DFT results

GaRu2Sc3 (P4/mmm, No. 123); GGA-PBEsol; elastic modulus C33 168.3 GPa; elastic modulus C44 60.75 GPa; ν_VRH 0.290; longitudinal sound velocity vl (polycrystalline) 5.525 km s⁻¹; aggregate shear-wave velocity VS 3.005 km s⁻¹; θD from the mean sound velocity 390.4 K
CaSn2Bi2 (R-3m); GGA-PBEsol; elastic modulus C33 47.44 GPa; elastic modulus C44 32.92 GPa; ν_VRH 0.258; longitudinal sound velocity vl (polycrystalline) 3.087 km s⁻¹; aggregate shear-wave velocity VS 1.762 km s⁻¹; θD from the mean sound velocity 184.7 K
Ga2Ni2ScSr (P-3m1, No. 164), constrained to the SrScPt2Ga2 lattice; GGA-PBEsol (remark: doubtful: a control may not isolate what it is meant to, or may not be quite as described); elastic modulus C33 72.10 GPa; elastic modulus C44 20.70 GPa
Al4Ga2Sb3As3 (P3m1, No. 156); GGA-PBEsol; elastic modulus C33 128.6 GPa; elastic modulus C44 26.49 GPa; ν_VRH 0.269; empirically estimated Vickers hardness 5.003 GPa; longitudinal sound velocity vl (polycrystalline) 4.835 km s⁻¹; aggregate shear-wave velocity VS 2.717 km s⁻¹
Ti4InC2O (P-6m2); HSE06; elastic modulus C33 360.6 GPa; elastic modulus C44 110.4 GPa; ν_VRH 0.205; longitudinal sound velocity vl (polycrystalline) 7.814 km s⁻¹; aggregate shear-wave velocity VS 4.759 km s⁻¹; θD from the mean sound velocity 678.9 K
CsK5P2 (P3m1); GGA-PBEsol; elastic modulus C33 30.27 GPa; elastic modulus C44 5.10 GPa; ν_VRH 0.328; longitudinal sound velocity vl (polycrystalline) 3.153 km s⁻¹; aggregate shear-wave velocity VS 1.597 km s⁻¹; θD from the mean sound velocity 161.6 K
AlV2TiC2 (P63/mmc, No. 194); HSE06; elastic modulus C33 373.9 GPa; elastic modulus C44 166.8 GPa; ν_VRH 0.205; longitudinal sound velocity vl (polycrystalline) 9.156 km s⁻¹; aggregate shear-wave velocity VS 5.576 km s⁻¹; θD from the mean sound velocity 821.9 K
hcp argon (P63/mmc, No. 194); HSE06+D3; elastic modulus C33 4.76 GPa; elastic modulus C44 1.07 GPa; ν_VRH 0.286; vs lab value: Ar (solid, Fm-3m): Poisson's ratio = 0.25 (0 K, sonic)
MnPt4Ru5 (P4/mmm, No. 123); GGA-PBEsol (remark: not the ground state; doubtful); elastic modulus C33 470.1 GPa; elastic modulus C44 209.8 GPa; ν_VRH 0.274; longitudinal sound velocity vl (polycrystalline) 5.792 km s⁻¹; aggregate shear-wave velocity VS 3.234 km s⁻¹; θD from the mean sound velocity 448.0 K
BiZnSrH (P3m1, No. 156); r²SCAN; elastic modulus C33 60.73 GPa; elastic modulus C44 29.66 GPa; ν_VRH 0.221; longitudinal sound velocity vl (polycrystalline) 3.524 km s⁻¹; aggregate shear-wave velocity VS 2.109 km s⁻¹; θD from the mean sound velocity 246.2 K
Au2YbLiP2 (P-3m1, No. 164), constrained to the LiYbCu2P2 lattice; r²SCAN; elastic modulus C33 184.5 GPa; elastic modulus C44 35.93 GPa; ν_VRH 0.409; longitudinal sound velocity vl (polycrystalline) 4.205 km s⁻¹; aggregate shear-wave velocity VS 1.650 km s⁻¹; θD from the mean sound velocity 227.1 K
Ti2LaBaC5 (P4/mmm, No. 123); GGA-PBEsol; elastic modulus C33 145.5 GPa; elastic modulus C44 56.18 GPa; ν_VRH 0.307; longitudinal sound velocity vl (polycrystalline) 6.152 km s⁻¹; aggregate shear-wave velocity VS 3.247 km s⁻¹; θD from the mean sound velocity 435.4 K
Au5NiSb (P4/mmm), on the lattice of Au5NiAs; HSE06; elastic modulus C33 175.6 GPa; elastic modulus C44 49.40 GPa; ν_VRH 0.425; longitudinal sound velocity vl (polycrystalline) 3.395 km s⁻¹
Ru2CuAl (P4/mmm); GGA-PBEsol; elastic modulus C33 306.9 GPa; elastic modulus C44 173.4 GPa; ν_VRH 0.295; longitudinal sound velocity vl (polycrystalline) 6.322 km s⁻¹; aggregate shear-wave velocity VS 3.406 km s⁻¹; θD from the mean sound velocity 484.4 K
AgCuAlInTe4 (I-4); r²SCAN; elastic modulus C33 64.05 GPa; elastic modulus C44 26.55 GPa; ν_VRH 0.324; longitudinal sound velocity vl (polycrystalline) 3.654 km s⁻¹; aggregate shear-wave velocity VS 1.866 km s⁻¹; θD from the mean sound velocity 199.4 K
K2NiF4-type ZrBa2O4; r²SCAN; elastic modulus C33 198.1 GPa; elastic modulus C44 45.31 GPa; ν_VRH 0.282; longitudinal sound velocity vl (polycrystalline) 5.704 km s⁻¹; aggregate shear-wave velocity VS 3.141 km s⁻¹; θD from the mean sound velocity 405.8 K
Pd3MnTi4 (P4/mmm, No. 123); GGA-PBEsol; elastic modulus C33 237.8 GPa; elastic modulus C44 65.67 GPa; ν_VRH 0.362; longitudinal sound velocity vl (polycrystalline) 5.555 km s⁻¹; aggregate shear-wave velocity VS 2.586 km s⁻¹; θD from the mean sound velocity 355.6 K
CuCo3Ta2 (R-3m, No. 166); r²SCAN; elastic modulus C33 446.6 GPa; elastic modulus C44 105.0 GPa; ν_VRH 0.288; longitudinal sound velocity vl (polycrystalline) 5.641 km s⁻¹; aggregate shear-wave velocity VS 3.077 km s⁻¹; θD from the mean sound velocity 439.4 K
AuBa2P (R3m, No. 160); GGA-PBEsol; elastic modulus C33 46.10 GPa; elastic modulus C44 16.91 GPa; ν_VRH 0.296; longitudinal sound velocity vl (polycrystalline) 2.811 km s⁻¹; aggregate shear-wave velocity VS 1.514 km s⁻¹; θD from the mean sound velocity 154.2 K
Cu2ScLuO2Se2 (P4mm, No. 99); GGA-PBEsol; elastic modulus C33 128.9 GPa; elastic modulus C44 17.54 GPa; median photon energy of the optical transitions 4.713 eV; ν_VRH 0.343; longitudinal sound velocity vl (polycrystalline) 4.396 km s⁻¹; aggregate shear-wave velocity VS 2.151 km s⁻¹
ZnCu2W (P4/mmm, No. 123); r²SCAN; elastic modulus C33 212.7 GPa; elastic modulus C44 126.7 GPa; ν_VRH 0.314; longitudinal sound velocity vl (polycrystalline) 4.906 km s⁻¹; aggregate shear-wave velocity VS 2.554 km s⁻¹; θD from the mean sound velocity 361.7 K
Ca2SF2 (P-3m1, No. 164); LDA; elastic modulus C33 148.5 GPa; elastic modulus C44 55.25 GPa; ν_VRH 0.265; longitudinal sound velocity vl (polycrystalline) 6.789 km s⁻¹; aggregate shear-wave velocity VS 3.837 km s⁻¹; θD from the mean sound velocity 502.8 K
SrBa2Cl6 (P-62m, No. 189); HSE06; elastic modulus C33 53.44 GPa; elastic modulus C44 18.12 GPa; ν_VRH 0.310; longitudinal sound velocity vl (polycrystalline) 3.910 km s⁻¹; aggregate shear-wave velocity VS 2.053 km s⁻¹; θD from the mean sound velocity 225.0 K
BaCrPO6 (P312); r²SCAN; elastic modulus C33 158.2 GPa; elastic modulus C44 40.75 GPa; largest atomic spin magnetic moment 1.218 Bohr magnetons; ν_VRH 0.320; longitudinal sound velocity vl (polycrystalline) 6.514 km s⁻¹; aggregate shear-wave velocity VS 3.349 km s⁻¹
Ni2Se3 (R-3m, No. 166); rVV10; elastic modulus C33 85.17 GPa; elastic modulus C44 24.25 GPa; ν_VRH 0.330; longitudinal sound velocity vl (polycrystalline) 3.996 km s⁻¹; aggregate shear-wave velocity VS 2.012 km s⁻¹; θD from the mean sound velocity 256.2 K
Ba4AsTe2Br (I4/mmm, No. 139), constrained to the Ba4SbTe2Br lattice; GGA-PBEsol; elastic modulus C33 52.51 GPa; elastic modulus C44 11.11 GPa; ν_VRH 0.244; longitudinal sound velocity vl (polycrystalline) 3.103 km s⁻¹; aggregate shear-wave velocity VS 1.806 km s⁻¹; θD from the mean sound velocity 172.8 K
Ba5Sb2OSe (P4/mmm, No. 123); HSE06; elastic modulus C33 67.36 GPa; elastic modulus C44 18.73 GPa; ν_VRH 0.250; longitudinal sound velocity vl (polycrystalline) 3.573 km s⁻¹; aggregate shear-wave velocity VS 2.063 km s⁻¹; θD from the mean sound velocity 204.5 K
Ni3CaSi2 (P6/mmm, No. 191); BLYP; elastic modulus C33 262.3 GPa; elastic modulus C44 70.04 GPa; ν_VRH 0.277; longitudinal sound velocity vl (polycrystalline) 6.277 km s⁻¹; aggregate shear-wave velocity VS 3.487 km s⁻¹; θD from the mean sound velocity 470.8 K
CaInBr3 (R3m); GGA-PBEsol; elastic modulus C33 23.59 GPa; elastic modulus C44 12.31 GPa; ν_VRH 0.310; longitudinal sound velocity vl (polycrystalline) 2.799 km s⁻¹; aggregate shear-wave velocity VS 1.470 km s⁻¹; θD from the mean sound velocity 148.0 K
Al4Pd5La (P4/mmm, No. 123); GGA-PBEsol; elastic modulus C33 241.1 GPa; elastic modulus C44 65.57 GPa; ν_VRH 0.339
Mo2WGe2 (P4/mbm); GGA-PBEsol; elastic modulus C33 315.4 GPa; elastic modulus C44 138.1 GPa; ν_VRH 0.345; longitudinal sound velocity vl (polycrystalline) 5.419 km s⁻¹; aggregate shear-wave velocity VS 2.638 km s⁻¹; θD from the mean sound velocity 357.9 K
NaMgAsI6 (P312); GGA-PBEsol; elastic modulus C33 20.11 GPa; elastic modulus C44 4.91 GPa; ν_VRH 0.309; longitudinal sound velocity vl (polycrystalline) 2.372 km s⁻¹; aggregate shear-wave velocity VS 1.246 km s⁻¹; θD from the mean sound velocity 125.8 K